Calculated properties

Bi2MoO6 (P-421m) by r²SCAN+rVV10 -> density 7.53 g/cm³, energy above competing phases 51 meV/atom, cohesive energy 4.86 eV/atom; vs measured: Bi2MoO6 (γ, koechlinite, Pca21): density 8.26 g/cm³ (pycnometry)
Zr2TeO6 (P21/c) by DFT (r2SCAN) -> volume 12.7 Å³/atom
Pd5Si2(111) surface (C2/c) by DFT (r2SCAN) (remark: on (111), with the saddle 0.76 eV below the gas) -> barrier to splitting gaseous H2S in r2SCAN 0.00 eV
LiNi6I12Br (R-3) by hybrid DFT (HSE06) -> calculated band gap 2.02 eV
FeRhPt4 (P2/m) by DFT (r2SCAN) -> largest atomic moment 3.46 μB, magnetisation 0.00 T, size of the spin polarisation at Fermi level 0.00 %, lead of parallel spins over the best other order -40 meV per magnetic atom
Ce2AlN3 (C2/c), neutral N vacancy defect by DFT (r2SCAN) -> change of the net moment by a vacancy 0.73 μB
Cd2ZnSe3 (Cc) by hybrid DFT (HSE06) -> energy of formation -0.79 eV/atom
TaWFeCoGeSi (Pmm2) by DFT (r2SCAN) -> energy of formation -0.28 eV/atom
Ac2AsS (R-3m) by DFT (r2SCAN) -> volume 30.9 Å³/atom
gadolinium pyrosilicate (C2/m) by DFT (r2SCAN) -> shear modulus 55 GPa, Young's modulus 146 GPa
Gd2V2O2Se3(0001) surface (P3m1) by DFT (r2SCAN) -> surface energy 1.34 J/m2
LiZr2Ge2PS (P4/nmm) by DFT (r2SCAN) -> shear modulus 84 GPa, Young's modulus 201 GPa
Ru2ZnSn (P4/mmm), (110) surface by DFT (r2SCAN) (remark: on (110), next to Ru) -> barrier to splitting adsorbed H2O in r2SCAN 0.79 eV, barrier to splitting gaseous H2O in r2SCAN 0.42 eV, energy of H2O's fragments side by side in r2SCAN -0.12 eV, transition-state energy for splitting H2O in r2SCAN 0.42 eV
silicon dioxide (Cmc21) by DFT (r2SCAN) -> density 1.95 g/cm³, energy above competing phases 13 meV/atom, cohesive energy 6.46 eV/atom; vs measured: SiO2 (tridymite, orthorhombic): density 2.27 g/cm³; SiO2 (α-quartz, P3121): cohesive energy 1857 kJ/mol (298 K, atomisation enthalpy at 25 °C)
PdXe35(11-22) surface (P-6m2) by r²SCAN+rVV10 (remark: perhaps lowered by a distortion) -> surface energy 0.04 J/m2
Hf3Ti5V (P-62m) by DFT (r2SCAN) -> energy of formation 0.03 eV/atom
BaSn2Te2(10-11) surface (P-3m1) by r²SCAN+rVV10 -> surface energy 0.46 J/m2
InRe3N6 (P6322) by DFT (r2SCAN) -> volume 11.8 Å³/atom
Ni2V4MoO15 (C2/m) by r²SCAN+U+rVV10 -> calculated band gap 2.58 eV
corundum-type Mg4Ta2O9 (P-3c1), (0001) surface by DFT (r2SCAN) (remark: about 1.7 eV more on a face of like energy) -> semilocal ionisation energy 5.74 eV, semilocal electron affinity 0.90 eV
Ba2HfO4(001) surface (I4/mmm) by r²SCAN+rVV10 -> ionization energy 3.89 eV
Sn3WTe3Se2 (Pc) by HSE06+D3 -> energy of formation -0.36 eV/atom
Pd6Zn2B(211) surface (Fm-3m) by DFT (r2SCAN) (remark: perhaps lowered by a distortion) -> surface energy 1.46 J/m2
Cs2SnTe3 (C2/m) by DFT (r2SCAN) -> density 4.29 g/cm³, energy above competing phases -6 meV/atom, cohesive energy 2.79 eV/atom
Mg5Cd24GeSe30 (C2) by HSEsol -> net moment 0.00 μB/atom
Cu8Si (I4/mmm) by DFT (r2SCAN) -> energy of formation -0.03 eV/atom
Ti2Ge3Si (C2), (11-1) surface by DFT (r2SCAN) -> surface energy 1.41 J/m2
Ta(SeO3)F3 (R-3) by r²SCAN+rVV10 -> net moment 0.00 μB/atom
MgHgIn4Se8 (P-4) by r²SCAN+rVV10 -> bulk modulus 33 GPa
TiMoN2 (Pmmn) by DFT (r2SCAN) -> density 7.39 g/cm³, energy above competing phases 51 meV/atom, cohesive energy 6.17 eV/atom, states at Fermi level 0.17 per eV per atom
Mg2Zn16P6Se9 (C222) by r²SCAN+rVV10 -> net moment 0.00 μB/atom
Li2CdTe2 (R3m) by r²SCAN+rVV10 -> calculated band gap 1.86 eV